| formula | space group | case | theory | result |
|---|---|---|---|---|
| Nb4Si3 | No. 15 | - | r2SCAN | crystal density 6.83 g cm⁻³; energy relative to competing phases 26 meV atom⁻¹; energy of cohesion 6.35 eV atom⁻¹; N(EF) 0.42 per eV per atom |
| KLiHgGe | No. 11 | - | r2SCAN | average volume per atom 31.0 Å³/atom |
| Rb2SrBeH6 | No. 4 | - | r2SCAN | average volume per atom 16.3 Å³/atom |
| orthorhombic calcium ferrate(IV) | - | - | r²SCAN+U | crystal density 4.46 g cm⁻³; energy relative to competing phases -18 meV atom⁻¹; N(EF) 0.06 per eV per atom |
| Ca3La2MgTa2O12 | P1 | - | r2SCAN | formation energy from the elements -3.41 eV atom⁻¹ |
| La2MnIrN4 | No. 123 | - | r2SCAN | formation energy from the elements -0.91 eV atom⁻¹ |
| Mn2PdBi2 | No. 216 | - | r²SCAN+rVV10 | maximum local magnetic moment 4.26 Bohr magnetons; μ0M 0.86 T; magnitude of the spin polarization at the Fermi level 40 %; FM stabilisation energy against the most favourable competing order 46 meV per magnetic atom |
| bismuth phosphate (BiPO4) | No. 198 | (100) slab | r2SCAN | VBM depth below vacuum 7.29 eV |
| Hg2Te | P21 | - | r²SCAN+rVV10 | net magnetization 0.00 μ_B/atom |
| Ca4NiO5 | No. 129 | - | PET-OMat, harmonic, on a structure that the potential relaxed and DFT didn't | wavenumber of the lowest-lying q = 0 optical phonon computed with an ML potential (negative for an unstable mode) -191 cm^-1; ω_max(Γ) (MLIP, no LO-TO splitting) 649 cm^-1; lowest phonon frequency at cell-doubling wavevectors from a machine-learning potential (negative if imaginary) -191 cm^-1; largest imaginary phonon frequency from a machine-learning potential (given as negative, 0 if none) -191 cm^-1; maximum phonon frequency (machine-learning potential) 649 cm^-1 |
| CoIn2Te4 | No. 8 | - | r2SCAN | formation energy from the elements -0.30 eV atom⁻¹ |
| HgBeTe2 | No. 84 | - | r²SCAN+rVV10 | formation energy from the elements -0.19 eV atom⁻¹ |
| CuNiCoSnS4 | No. 8 | - | r²SCAN+rVV10 | average volume per atom 16.7 Å³/atom |
| Y2MgSiO6 | No. 36 | - | r²SCAN+U | crystal density 4.24 g cm⁻³ |
| Ca5P3 | Pnma | (100) surface | r²SCAN+rVV10 | VBM depth below vacuum 2.56 eV |
| ScMnSi2 | Pmmn | - | r2SCAN | maximum local magnetic moment 2.34 Bohr magnetons; μ0M 0.00 T; magnitude of the spin polarization at the Fermi level 0.00 %; FM stabilisation energy against the most favourable competing order -47 meV per magnetic atom |